{"compound": "RuCoSi2", "space_group": "P4/mmm, no. 123", "system": "at 6 GPa", "method": "DFT-r2SCAN", "density of states N(E) averaged over approximately EF ± 0.2 eV [states/eV per atom]": 0.411}
{"compound": "Sr2TiNbO6", "space_group": "P4/mmm, no. 123", "method": "DFT (LDA)", "density of states N(E) averaged over approximately EF ± 0.2 eV [states/eV per atom]": 0.212, "Hill shear modulus [GPa]": 114.7, "Young's modulus (Voigt–Reuss–Hill average) [GPa]": 289.6, "C11 [GPa]": 349.8, "C12 [GPa]": 157.3, "C13 [GPa]": 102.6}
{"compound": "NiSc", "space_group": "Pm-3m", "system": "+3% biaxial strain in the (001) plane, other dimensions held", "method": "DFT-PBEsol", "remark": "doubtful: the k-mesh, or the interpolation on it, may be too coarse", "density of states N(E) averaged over approximately EF ± 0.2 eV [states/eV per atom]": 0.684}
{"compound": "V2Ir3Cu3", "space_group": "P-4m2, no. 115", "system": "at 10 GPa", "method": "WC", "density of states N(E) averaged over approximately EF ± 0.2 eV [states/eV per atom]": 0.965}